{"compound": "Y4Zr3O12", "space_group": "P1", "system": "neutral O vacancy, O-rich", "method": "hybrid DFT (HSE06)", "formation energy [eV]": 6.33}
{"compound": "orthorhombic LiHg2AlTe4", "space_group": "Pmn21", "system": "neutral vacancy on the Hg sublattice, μ_Hg at the Hg-rich limit", "method": "r2SCAN+rVV10", "formation energy [eV]": 1.86}
{"compound": "tetragonal TbAgSe2", "space_group": "I41md", "system": "neutral vacancy on the Se sublattice, μ_Se at the Se-rich limit", "method": "hybrid DFT (HSE06)", "formation energy [eV]": 2.51}
{"compound": "tetragonal SrAgTeF", "space_group": "P4/nmm", "system": "neutral vacancy on the Ag sublattice, μ_Ag at the Ag-rich limit", "method": "DFT (r2SCAN)", "formation energy [eV]": 0.63}
{"compound": "cubic SrVO3", "space_group": "Pm-3m", "system": "neutral vacancy on the O sublattice, μ_O at the O-rich limit", "method": "DFT (r2SCAN)", "formation energy [eV]": 4.46}
{"compound": "BaHf4Se8", "space_group": "R-3m", "system": "neutral Se vacancy, Se-rich", "method": "r2SCAN+rVV10", "formation energy [eV]": 4.14}
{"compound": "orthorhombic SrGaP", "space_group": "Pnma", "system": "neutral vacancy on the Ga sublattice, μ_Ga at the Ga-rich limit", "method": "DFT (r2SCAN)", "formation energy [eV]": 0.97}
{"compound": "monoclinic lanthanum vanadate", "system": "neutral vacancy on the vanadium sublattice, μ_V at the V-rich limit", "method": "DFT (r2SCAN)", "formation energy [eV]": 12.48}